{"compound": "aqueous cleavage of the Si-N bond of Si(SiH3)(NH2)2-NHSiH3 (a cluster model of silicon-rich nitride) by water", "system": "3 further explicit waters, in pure water, associative path", "method": "r²SCAN-D4/SMD//B3LYP-D4", "remark": "this method missed its lab check; ωB97M-V's Si-N barriers are far below those from measured etch rates", "Gibbs free energy barrier at 25 °C (largest rise from the reactants or any preceding minimum) [kJ/mol]": 62.1, "base-10 logarithm of the per-bond Eyring rate (s⁻¹) in neat water at 25 °C": 1.9}
{"compound": "the aqueous cleavage of the Si-O bond of Si(OH)3-OAl(OH)2(H2O) (a cluster model of a silicate of Al) by OH⁻", "system": "3 further explicit waters, etchant at 1 mol/L, associative path", "method": "PBE0-D3(BJ)/SMD//B3LYP-D4", "remark": "this method missed its lab check; the metal has fewer neighbors than in many solids, so may react far more easily than its film; the metal may hold too few waters; forms with a further bridge, which can be much lower, were left out", "Gibbs free energy barrier at 25 °C (largest rise from the reactants or any preceding minimum) [kJ/mol]": 113.8, "log10 of the reaction rate per bond in 1/s from the Eyring equation at 25 °C with 1 M etchant": -7.1}
{"compound": "aqueous cleavage of the Si-B bond of Si(OH)3-BH3⁻ (a cluster model of boron-doped silicon) by OH⁻", "system": "3 further explicit waters, etchant at 1 mol/L, a second alternative to the lowest path found, direct path with no adduct", "method": "r²SCAN-D4/SMD//B3LYP-D4", "remark": "this method missed its lab check; continuum solvation is poor at so high a charge", "Gibbs free energy barrier at 25 °C (largest rise from the reactants or any preceding minimum) [kJ/mol]": 131.8}
{"compound": "aqueous cleavage of the Si-N bond of SiH-NH at a corner of the cage Si4(NH)6, whose other corners bear H (a cluster model of silicon nitride) by water", "system": "3 further explicit waters, in pure water, an alternative to the lowest path found, direct path with no adduct", "method": "LC-ωPBE-D3(BJ)/SMD//B3LYP-D4", "remark": "this method missed its lab check; ωB97M-V's Si-N barriers are far below those from measured etch rates", "Gibbs free energy barrier at 25 °C (largest rise from the reactants or any preceding minimum) [kJ/mol]": 73.1}
{"compound": "cleavage of the Y–O bond by aqueous HF₂⁻ in the YF₂(H₂O)-OY(OH)₂(H₂O) cluster model of Y₂O₃", "system": "3 further explicit waters, etchant at 1 mol/L, an alternative to the lowest path found, a path on which the metal first binds the new group", "method": "PBE0-D3(BJ)/SMD//B3LYP-D4", "remark": "this method missed its lab check; the metal has fewer neighbors than in many solids, so may react far more easily than its film; the metal may hold too few waters; ωB97M-V's barriers on metals are below measured ones; forms with a further bridge, which can be much lower, were left out", "Gibbs free energy barrier at 25 °C (largest rise from the reactants or any preceding minimum) [kJ/mol]": 37.1}
{"compound": "the aqueous cleavage of the In-P bond of InCl2(H2O)-PH2 (a cluster model of InP) by HBr", "system": "3 further explicit waters, etchant at 1 mol/L, its parts already together, a path on which the metal first binds the new group", "method": "ωB97M-V/SMD//B3LYP-D4", "remark": "this method missed its lab check; the metal has fewer neighbors than in many solids, so may react far more easily than its film; the metal may hold too few waters; ωB97M-V's barriers on metals are below measured ones", "Gibbs free energy barrier at 25 °C (largest rise from the reactants or any preceding minimum) [kJ/mol]": 46.7, "log10 of the reaction rate per bond in 1/s from the Eyring equation at 25 °C with the preassociated etchant complex at 1 M": 4.6}
{"compound": "F⁻-induced rupture of the Si–Si bond in the model SiGeSn cluster Si(SiH₃)(SnH₃)(OH)-SiH₃ in water", "system": "3 further explicit waters, etchant at 1 mol/L, an alternative to the lowest path found, associative path", "method": "LC-ωPBE-D3(BJ)/SMD//B3LYP-D4", "remark": "this method missed its lab check", "Gibbs free energy barrier at 25 °C (largest rise from the reactants or any preceding minimum) [kJ/mol]": 95.9}
{"compound": "reaction SiF₃-OSiH₃ + HF + HCl (aq, Si-O cleavage, SiO₂ cluster model)", "system": "3 further explicit waters, etchant at 1 mol/L, its parts already together, associative path", "method": "PBE0-D3(BJ)/SMD//B3LYP-D4", "remark": "this method missed its lab check", "Gibbs free energy barrier at 25 °C (largest rise from the reactants or any preceding minimum) [kJ/mol]": 47.9, "log10 of the reaction rate per bond in 1/s from the Eyring equation at 25 °C with the preassociated etchant complex at 1 M": 4.4}
{"compound": "Si–N bond cleavage in Si(CH₃)(NH₂)₂-NHSiH₃ (a cluster model of SiCN) by H₃PO₄ in aqueous solution", "system": "3 further explicit waters, etchant at 1 mol/L, associative path", "method": "LC-ωPBE-D3(BJ)/SMD//B3LYP-D4", "remark": "this method missed its lab check; probably overstates the barrier, as another protonated group would leave first; ωB97M-V's Si-N barriers are far below those from measured etch rates", "Gibbs free energy barrier at 25 °C (largest rise from the reactants or any preceding minimum) [kJ/mol]": 54.4, "log10 of the reaction rate per bond in 1/s from the Eyring equation at 25 °C with 1 M etchant": 3.3}
{"compound": "F⁻ attack on a SiH(GeH₃)(SiH₃)-GeH₃ cluster representing SiGe with Si–Ge bond rupture in aqueous medium", "system": "3 further explicit waters, etchant at 1 mol/L, an alternative to the lowest path found, associative path", "method": "ωB97M-V/SMD//B3LYP-D4", "remark": "this method missed its lab check; rough, as a constrained structure stands in for a saddle; ωB97M-V's barriers for Ge and SiGe are far above those from measured etch rates", "Gibbs free energy barrier at 25 °C (largest rise from the reactants or any preceding minimum) [kJ/mol]": 95.2}
{"compound": "oxidative attack of H₂O₂ on the Si–Sn bond of the SiF₃–SnH₃ cluster model of SiGeSn in water", "system": "3 further explicit waters, etchant at 1 mol/L, multistep oxidation", "method": "ωB97M-V/C-PCM//B3LYP-D4", "remark": "this method missed its lab check", "Gibbs free energy barrier at 25 °C (largest rise from the reactants or any preceding minimum) [kJ/mol]": 77.0, "log10 of the reaction rate per bond in 1/s from the Eyring equation at 25 °C with 1 M etchant": -0.7}
{"compound": "aqueous-phase Si–N bond cleavage by H2O in the silicon nitride model cluster Si(NHSiH₃)(OH)₂-NHSiH₃", "system": "3 further explicit waters, in pure water, associative path", "method": "ωB97M-V/SMD//B3LYP-D4", "remark": "this method missed its lab check; ωB97M-V's Si-N barriers are far below those from measured etch rates", "Gibbs free energy barrier at 25 °C (largest rise from the reactants or any preceding minimum) [kJ/mol]": 93.8, "base-10 logarithm of the per-bond Eyring rate (s⁻¹) in neat water at 25 °C": -3.6}
{"compound": "H₃PO₄-mediated Si–N bond cleavage in the Si(OH)₃-NHSiH₃ cluster model of SiN_x in water", "system": "3 further explicit waters, etchant at 1 mol/L, associative path", "method": "PBE0-D3(BJ)/SMD//B3LYP-D4", "remark": "this method missed its lab check; ωB97M-V's Si-N barriers are far below those from measured etch rates", "Gibbs free energy barrier at 25 °C (largest rise from the reactants or any preceding minimum) [kJ/mol]": 39.0, "log10 of the reaction rate per bond in 1/s from the Eyring equation at 25 °C with 1 M etchant": 6.0}
{"compound": "H₃PO₄-mediated Si–O bond hydrolysis in Si(OH)₂F–OSi(OH)₃ (SiO₂ cluster model) in water", "system": "3 further explicit waters, etchant at 1 mol/L, an alternative to the lowest path found, associative path", "method": "ωB97M-V/C-PCM//B3LYP-D4", "remark": "this method missed its lab check", "Gibbs free energy barrier at 25 °C (largest rise from the reactants or any preceding minimum) [kJ/mol]": 71.6}
{"compound": "aqueous acid attack by H₃O⁺ on cluster-modeled MoO₃ (MoO₂(OH)-OMoO₂OH) with hydrolytic Mo-O bond rupture", "system": "3 further explicit waters, etchant at 1 mol/L, hydrolysis", "method": "PBE0-D3(BJ)/SMD//B3LYP-D4", "remark": "this method missed its lab check; rough, as its top isn't a saddle; probably too high, as the hydronium must stay beside the bond; the metal has fewer neighbors than in many solids, so may react far more easily than its film; the metal may hold too few waters; ωB97M-V's barriers on metals are below measured ones; forms with a further bridge, which can be much lower, were left out", "Gibbs free energy barrier at 25 °C (largest rise from the reactants or any preceding minimum) [kJ/mol]": 48.6, "log10 of the reaction rate per bond in 1/s from the Eyring equation at 25 °C with 1 M etchant": 4.3}
{"compound": "aqueous cleavage of the Zn-O bond of Zn(OH)(H2O)2-OZn(OH)(H2O)2 (a cluster model of an oxide of In, Ga, Zn or Sn, such as IGZO or ITO) by acetic acid", "system": "3 further explicit waters, etchant at 1 mol/L, a path on which the metal first binds the new group", "method": "ωB97M-V/SMD//B3LYP-D4", "remark": "this method missed its lab check; the metal has fewer neighbors than in many solids, so may react far more easily than its film; the metal may hold too few waters; ωB97M-V's barriers on metals are below measured ones; forms with a further bridge, which can be much lower, were left out", "Gibbs free energy barrier at 25 °C (largest rise from the reactants or any preceding minimum) [kJ/mol]": 30.1, "log10 of the reaction rate per bond in 1/s from the Eyring equation at 25 °C with 1 M etchant": 7.5}
{"compound": "aqueous cleavage of the Si-H bond of SiH(SiH3)2-H (a cluster model of silicon) by water (helped by ethylenediamine)", "system": "3 further explicit waters, etchant at 1 mol/L, associative path", "method": "LC-ωPBE-D3(BJ)/SMD//B3LYP-D4", "remark": "this method missed its lab check", "Gibbs free energy barrier at 25 °C (largest rise from the reactants or any preceding minimum) [kJ/mol]": 82.1, "log10 of the reaction rate per bond in 1/s from the Eyring equation at 25 °C with 1 M etchant": -1.6}
{"compound": "Si–O bond cleavage in Si(OH)₃-OSi(OH)₃ (a cluster model of SiO₂) by H₂SO₄ in aqueous solution", "system": "3 further explicit waters, etchant at 1 mol/L, its parts already together, an alternative to the lowest path found, associative path", "method": "ωB97M-V/C-PCM//B3LYP-D4", "remark": "this method missed its lab check", "Gibbs free energy barrier at 25 °C (largest rise from the reactants or any preceding minimum) [kJ/mol]": 63.4}
{"compound": "hydrolytic cleavage of the gallium–oxygen bond of the Ga₂O₃ model compound Ga(OH)F(H₂O)-OGa(OH)₂(H₂O) by H2O in an aqueous medium", "system": "3 further explicit waters, in pure water, hydrolysis", "method": "ωB97M-V/SMD//B3LYP-D4", "remark": "this method missed its lab check; the metal has fewer neighbors than in many solids, so may react far more easily than its film; the metal may hold too few waters; ωB97M-V's barriers on metals are below measured ones; forms with a further bridge, which can be much lower, were left out", "Gibbs free energy barrier at 25 °C (largest rise from the reactants or any preceding minimum) [kJ/mol]": 26.7, "base-10 logarithm of the per-bond Eyring rate (s⁻¹) in neat water at 25 °C": 8.1}
{"compound": "aqueous cleavage of the Si-Si bond of SiF-Si under the dimer of a nine-atom cage cut from Si(100) and capped with H (a cluster model of silicon) by HF", "system": "3 further explicit waters, etchant at 1 mol/L, associative path", "method": "r²SCAN-D4/SMD//B3LYP-D4", "remark": "this method missed its lab check", "Gibbs free energy barrier at 25 °C (largest rise from the reactants or any preceding minimum) [kJ/mol]": 82.2, "log10 of the reaction rate per bond in 1/s from the Eyring equation at 25 °C with 1 M etchant": -1.6}
{"compound": "the aqueous cleavage of the Ta-O bond of TaO(OH)2-OTaO(OH)2 (a cluster model of Ta2O5) by H2SO4", "system": "3 further explicit waters, etchant at 1 mol/L, its parts already together, an alternative to the lowest path found, a path on which the metal first binds the new group", "method": "LC-ωPBE-D3(BJ)/SMD//B3LYP-D4", "remark": "this method missed its lab check; rough, as a constrained structure stands in for a saddle; the metal has fewer neighbors than in many solids, so may react far more easily than its film; the metal may hold too few waters; ωB97M-V's barriers on metals are below measured ones; forms with a further bridge, which can be much lower, were left out", "Gibbs free energy barrier at 25 °C (largest rise from the reactants or any preceding minimum) [kJ/mol]": 70.5}
{"compound": "the aqueous cleavage of the Si-O bond of Si(OSiH3)3-OH (a cluster model of SiO2) by HF with H3O⁺", "system": "3 further explicit waters, etchant at 1 mol/L, its parts already together, an alternative to the lowest path found, associative path", "method": "r²SCAN-D4/SMD//B3LYP-D4", "remark": "this method missed its lab check", "Gibbs free energy barrier at 25 °C (largest rise from the reactants or any preceding minimum) [kJ/mol]": 73.0}
{"compound": "aqueous cleavage of the Si-H bond of Si(SiH3)(PH2)(OH)-H (a cluster model of silicon with phosphorus) by OH⁻", "system": "3 further explicit waters, etchant at 1 mol/L, associative path", "method": "DLPNO-CCSD(T)/CBS//B3LYP-D4 plus ωB97M-V/SMD solvation", "remark": "this method missed its lab check", "Gibbs free energy barrier at 25 °C (largest rise from the reactants or any preceding minimum) [kJ/mol]": 65.2, "log10 of the reaction rate per bond in 1/s from the Eyring equation at 25 °C with 1 M etchant": 1.4}
{"compound": "acid hydrolysis of the Si–N bond in the silicon nitride cluster model Si(OH)₃-NH₂ by H₃O⁺ in aqueous solution", "system": "6 further explicit waters, etchant at 1 mol/L, associative path", "method": "ωB97M-V/SMD//B3LYP-D4", "remark": "this method missed its lab check; ωB97M-V's Si-N barriers are far below those from measured etch rates", "Gibbs free energy barrier at 25 °C (largest rise from the reactants or any preceding minimum) [kJ/mol]": 24.7, "log10 of the reaction rate per bond in 1/s from the Eyring equation at 25 °C with 1 M etchant": 8.5}
{"compound": "aqueous cleavage of the P-O bond of PO(OH)2-OSi(OH)3 (a cluster model of phosphosilicate glass) by water (helped by H3PO4)", "system": "3 further explicit waters, etchant at 1 mol/L, associative path", "method": "PBE0-D3(BJ)/SMD//B3LYP-D4", "remark": "this method missed its lab check", "Gibbs free energy barrier at 25 °C (largest rise from the reactants or any preceding minimum) [kJ/mol]": 108.5, "log10 of the reaction rate per bond in 1/s from the Eyring equation at 25 °C with 1 M etchant": -6.2}
{"compound": "Sc–O bond cleavage in Sc(OH)F(H₂O)-OSc(OH)₂(H₂O) (a cluster model of Sc₂O₃) by HF in aqueous solution", "system": "3 further explicit waters, etchant at 1 mol/L, a path on which the metal first binds the new group", "method": "ωB97M-V/C-PCM//B3LYP-D4", "remark": "this method missed its lab check; the metal has fewer neighbors than in many solids, so may react far more easily than its film; the metal may hold too few waters; ωB97M-V's barriers on metals are below measured ones; forms with a further bridge, which can be much lower, were left out", "Gibbs free energy barrier at 25 °C (largest rise from the reactants or any preceding minimum) [kJ/mol]": 40.6, "log10 of the reaction rate per bond in 1/s from the Eyring equation at 25 °C with 1 M etchant": 5.7}
{"compound": "Si-O bond-breaking step in wet etching of Sn silicate by aqueous OH⁻ (cluster model Si(OH)₃-OSn(OH)₃)", "system": "3 further explicit waters, etchant at 1 mol/L, associative path", "method": "LC-ωPBE-D3(BJ)/SMD//B3LYP-D4", "remark": "this method missed its lab check; the metal has fewer neighbors than in many solids, so may react far more easily than its film; the metal may hold too few waters; forms with a further bridge, which can be much lower, were left out", "Gibbs free energy barrier at 25 °C (largest rise from the reactants or any preceding minimum) [kJ/mol]": 92.0, "log10 of the reaction rate per bond in 1/s from the Eyring equation at 25 °C with 1 M etchant": -3.3}
{"compound": "the aqueous cleavage of the Si-N bond of Si(OSi(OH)3)(OH)2-NHSiH3 (a cluster model of nitride with silica on it) by water", "system": "3 further explicit waters, in pure water, an alternative to the lowest path found, associative path", "method": "r²SCAN-D4/SMD//B3LYP-D4", "remark": "this method missed its lab check; ωB97M-V's Si-N barriers are far below those from measured etch rates", "Gibbs free energy barrier at 25 °C (largest rise from the reactants or any preceding minimum) [kJ/mol]": 76.8}
{"compound": "cleavage of the Ge–Si bond by aqueous OH⁻ in the GeH₃-SiH₃ cluster model of SiGe", "system": "3 further explicit waters, etchant at 1 mol/L, direct path with no adduct", "method": "LC-ωPBE-D3(BJ)/SMD//B3LYP-D4", "remark": "this method missed its lab check; ωB97M-V's barriers for Ge and SiGe are far above those from measured etch rates", "Gibbs free energy barrier at 25 °C (largest rise from the reactants or any preceding minimum) [kJ/mol]": 128.0, "log10 of the reaction rate per bond in 1/s from the Eyring equation at 25 °C with 1 M etchant": -9.6}
{"compound": "titanium silicate model compound Si(OH)₃-OTi(OH)₃ undergoing Si–O cleavage by HF combined with H₃O⁺ in aqueous medium", "system": "3 further explicit waters, etchant at 1 mol/L, its parts already together, an alternative to the lowest path found, associative path", "method": "ωB97M-V/SMD//B3LYP-D4", "remark": "this method missed its lab check; the metal has fewer neighbors than in many solids, so may react far more easily than its film; the metal may hold too few waters; forms with a further bridge, which can be much lower, were left out", "Gibbs free energy barrier at 25 °C (largest rise from the reactants or any preceding minimum) [kJ/mol]": 43.0}
{"compound": "wet-chemical oxidation of silicon by an aqueous NH₃/H₂O₂ mixture as modeled at the Si-Si bond of the SiH₂(SiH₃)-SiH₃ cluster", "system": "3 further explicit waters, etchant at 1 mol/L, its parts already together, multistep oxidation", "method": "PBE0-D3(BJ)/SMD//B3LYP-D4", "remark": "this method missed its lab check", "Gibbs free energy barrier at 25 °C (largest rise from the reactants or any preceding minimum) [kJ/mol]": 79.0, "log10 of the reaction rate per bond in 1/s from the Eyring equation at 25 °C with the preassociated etchant complex at 1 M": -1.0}
{"compound": "the aqueous cleavage of the Si-O bond of Si(OH)2F-OSiH3 (a cluster model of SiO2) by HCl", "system": "3 further explicit waters, etchant at 1 mol/L, its parts already together, a second alternative to the lowest path found, associative path", "method": "DLPNO-CCSD(T)/CBS//B3LYP-D4 plus ωB97M-V/SMD solvation", "remark": "this method missed its lab check", "Gibbs free energy barrier at 25 °C (largest rise from the reactants or any preceding minimum) [kJ/mol]": 95.9}